With r²SCAN, we obtain for V$_{5}$N$_{4}$ [No. 87] a density of 6.06 g/cm3, a formation energy ΔE$_{cp}$ relative to the most competing phases of 95 meV/atom, an energy of cohesion of 5.90 eV per atom and a D(E$_{F}$) of 0.55 per eV per atom. Calculations on KGaSn2Se6 [P1] with r2SCAN+rVV10 yield a density of 4.58 g/cm3, a formation energy ΔE$_{cp}$ relative to the most competing phases of 29 meV/atom and an energy of cohesion of 3.40 eV per atom. With r²SCAN, we obtain for RuReO$_{4}$ [No. 4] a density of 9.12 g/cm3, a formation energy ΔE$_{cp}$ relative to the most competing phases of 41 meV/atom, an energy of cohesion of 5.63 eV per atom and a D(E$_{F}$) of 0.26 per eV per atom. With r2SCAN+U, we obtain for Lu$_{2}$MnCrO$_{7}$ [No. 5] a density of 7.84 g/cm3 and a formation energy ΔE$_{cp}$ relative to the most competing phases of 77 meV/atom. With r²SCAN, we obtain for CsTaB$_{2}$O$_{6}$ [No. 12] a density of 4.92 g/cm3, a formation energy ΔE$_{cp}$ relative to the most competing phases of 50 meV/atom and an energy of cohesion of 6.55 eV per atom. Calculations on Ti$_{5}$Be$_{2}$B$_{4}$ [No. 71] with r²SCAN yield a density of 4.13 g/cm3, a formation energy ΔE$_{cp}$ relative to the most competing phases of 62 meV/atom, an energy of cohesion of 5.73 eV per atom and a D(E$_{F}$) of 0.32 per eV per atom. With r2SCAN+rVV10, we obtain for KBr$_{3}$ [No. 62] a density of 3.67 g/cm3, a formation energy ΔE$_{cp}$ relative to the most competing phases of -43 meV/atom and an energy of cohesion of 2.38 eV per atom. With r²SCAN, we obtain for Zr$_{6}$Rh$_{2}$Au [No. 140] a density of 8.68 g/cm3, a formation energy ΔE$_{cp}$ relative to the most competing phases of 21 meV/atom, an energy of cohesion of 5.92 eV per atom and a D(E$_{F}$) of 1.11 per eV per atom.